Computed values

Q: What does DD-RSH-CAM give for the Mo interstitial in sphalerite (zinc(II) sulfide) (remark: a lower state may be missing; this method missed its lab check on levels)?
A: The luminescence band width at 300 K for capture of a hole by the defect with charge +1 is 0.33 eV.